According to the RPA on the volume (on PBE's orbitals), Pb2GeTe3 (#156) has a RPA atomic volume of 31.27 Å^3/atom.
At the PBE level, La3Tl5 (#63) shows a ρ of 9.72 g/cm³, an energy relative to competing phases of -38 meV atom⁻¹, an E_coh of 3.26 eV atom⁻¹ and a D(E_F) of 0.74 per eV per atom.
According to PBEsol+U+V (U and V by linear response), FeB2O4 (#82) has a largest atomic magnetic moment from PBEsol+U+V of 3.43 Bohr magnetons.
At the PBE level, Pt5P2 (#15) shows a ΔE_f of -0.32 eV atom⁻¹.
At the r2SCAN+U level, Ni7V2O11 (#2) shows a ΔE_f of -1.54 eV atom⁻¹.
According to r2SCAN+rVV10, Rb2PoCl6 (P42/m) has a ΔE_f of -1.59 eV atom⁻¹.
At the r²SCAN level, Mn2RuPd9 (#65) shows a ΔE_f of -0.20 eV atom⁻¹.
According to r²SCAN, CsFeZnP2 (#119) has a magnetic moment of 0.00 Bohr magnetons per atom.
According to r2SCAN+U fit to orders, Monte Carlo, iron(III) fluoride (#221) has a Néel temperature from energy mapping of 465 K. Experimentally, FeF3 (R-3c) has a Néel temperature of 363 K (crystalline, canted antiferromagnet).
At the r2SCAN+rVV10 level, K3CrS4 (#42) shows a largest site-resolved magnetic moment of 1.12 Bohr magnetons, a magnetisation μ_0M of 0.05 T, a Fermi-level spin polarization magnitude of 100 % and a ferromagnetic stabilization energy relative to the lowest competing magnetic order of 9 meV per magnetic atom.
According to PBE, TiNb3O6 (#148) has a calculated direct band gap of 0.71 eV.
According to r²SCAN, Pd9Cu7 (#221) has a magnetic moment of 0.00 Bohr magnetons per atom.
According to r²SCAN, MnIrGe (Pnma) has a magnetic moment of 1.34 Bohr magnetons per atom.
At the r²SCAN level, NaYRuH6 (#216) shows a ρ of 4.25 g/cm³ and an E_coh of 3.43 eV atom⁻¹.
According to r²SCAN, Ag6PdCl8 (#225) has a largest site-resolved magnetic moment of 1.25 Bohr magnetons, a magnetisation μ_0M of 0.00 T and a ferromagnetic stabilization energy relative to the lowest competing magnetic order of -5.5 meV per magnetic atom.
At the HSE06 with spin-orbit coupling level, Li2MgSnS4 (#14) shows an E_g,dir − E_g (HSE06+SOC) of 0.00 eV and a SOC-induced band gap narrowing (HSE06) of 0.00 eV.